## wurtzite BP, substitutional tin impurity at the boron site (SnB)
a hydrogen-like model (on r2SCAN's band mass) results
remark: a hydrogen-like estimate
HSE06 donor ionization energy: 0.06 eV
HSE06-calculated depth ΔE of the deepest defect level from the closer of Ec and Ev: 0.06 eV

## Li3Ag2(001) in P4/mmm
RPBE results
remark: on the first side of (001), next to Li
ΔE‡(CO* dissociation, RPBE): 0.65 eV
DFT-RPBE transition state energy for dissociative chemisorption of CO: -0.20 eV

## Ti4GeN2 in Cmcm
r2SCAN results
elongation of the crystal's equilibrium form: 1.26
flatness of the Wulff construction: 1.01
relative area of the most exposed facet family in the Wulff construction: 57 %
area-weighted mean surface energy from the Wulff construction: 1.828 J/m2
formation energy ΔEf for a 5 nm crystallite: -1.225 eV/atom
ECS sphericity: 0.89

## Li2SrGeS4 in I-42m
r2SCAN results
ionisation energy of a hydrogen-like donor: 92.7 meV
effective Bohr radius of a hydrogenic donor: 8.7 Å
static dielectric constant for point-charge screening: 9.1

## Sr24ZnIr7O48 in P-1
r2SCAN results
volume per atom: 14.1 A^3/atom

## Sr6HfO8 in Fm-3m
an estimate of Ce³⁺'s light (r2SCAN+U ΔSCF and a learned potential's force constants) results
estimated ΔE_Stokes(Ce³⁺): 0.26 eV
predicted full width at half maximum of each of the two Ce³⁺ emission sub-bands at 300 K: 209 meV

## ordered Cd0.2Zn0.8Se in I-4m2
G0W0@r2SCAN (with r2SCAN's spin-orbit coupling added) results
computed lowest direct energy gap at the G0W0 level including spin–orbit interaction: 2.32 eV
computed direct QP gap minus fundamental QP gap (G_0W_0, SOC included): 0.00 eV

## LaNi2AsO6 in P1
r2SCAN+U+rVV10 results
largest atomic magnetic moment: 1.66 μ_B
volume magnetization μ0M: 0.00 T
min(E_non-FM) − EFM: -14 meV per magnetic atom